| formula | space group | theory | remark | formation energy [eV per atom] |
|---|---|---|---|---|
| AlAuAsBr | R3m | PBEsol+D3(BJ) | - | -0.2 |
| In2Ga2AlN5 (indium gallium aluminum nitride) | Imm2 | LDA | doubtful: it includes the strain energy of another functional's geometry | -0.7 |